## HfZrO4 (space group Pc), Si on Hf's site next to Ta on Hf's site, an ordered alloy
HSE results
remark: some electrons of Si_Hf–Ta_Hf(-2) may be the host's own
(−/2−) level relative to the valence band maximum: 5.12 eV
(−/2−) level's depth below the conduction band minimum: 0.47 eV

## ordered Na0.5Li0.5BNH5 (space group #2), sulfur substituting for nitrogen, lattice site 2i, frac. coords [0.11, 0.76, 0.14]
r2SCAN with HSE06 band edges results
(+/−) level relative to the valence band maximum: 3.81 eV
(+/−) level's depth below the conduction band minimum: 1.75 eV

## YWN3 (space group C2/c), (11-1) surface, ending in W over YN
r²SCAN results
energy of the lowest unoccupied surface state below the CBM: 2.42 eV
mean of the two principal surface stresses (tension positive): 1.3 N/m

## Ni0.476Co0.524Si2 (space group #225), random solid solution
r²SCAN results
alloy formation energy relative to the end members: -46.9 meV per atom
regular solution parameter Ω: -0.565 eV per shared site
mass per unit volume: 5.04 g cm⁻³
relative excess volume V^E/V_Vegard: -0.9 %